First-principles data

MgO [Fm-3m, No. 225], primary knock-on oxygen atom, 6-fold coordinated by Mg, 184 atoms in the cell, 0 K, knock-on direction ≈3° from [111] and 53° from an outward bond vector, Mg atom 3.6 Å ahead and 0.2 Å off that line, one run with recoil energy 67.5 eV by PBEsol on r2SCAN geometries (remark: not checked against measurements) → total formation energy of the relaxed residual defects 9.31 eV
Al2O3, recoiling O atom, corundum structure, bonded to 4 Al, 190-atom cell at 0 K, kicked along [1 -0.64 -0.36 -0.5], 54° from pointing at a bonded neighbour, on a line that passes 0.7 Å from the O atom 2.6 Å ahead, one trajectory after a recoil of 32.6 eV by r²SCAN (remark: not checked against measurements) → total formation energy of the relaxed residual defects 11.44 eV
SiC [F-43m, No. 216], primary knock-on carbon atom, E_PKA = 18.8 eV, one run, T = 0 K, 184 atoms, CN = 4 (Si), initial velocity ≈3° off [100] and 52° off the PKA→bonded neighbor vector, impact parameter b = 0.2 Å to C 4.3 Å ahead by HSE06 on r2SCAN geometries (remark: not checked against measurements) → total formation energy of the relaxed residual defects 11.52 eV
AlN [P63mc, No. 186], primary knock-on nitrogen atom, WZ, 4 bonds to Al, 192-atom cell, 0 K, knock-on ≈3° off [10-10], 59° from head-on with a bonded atom, impact parameter b = 0.5 Å to Al 3.6 Å ahead, E_PKA = 15.7 eV, single run by PBEsol on r2SCAN geometries (remark: not checked against measurements) → total formation energy of the relaxed residual defects 8.67 eV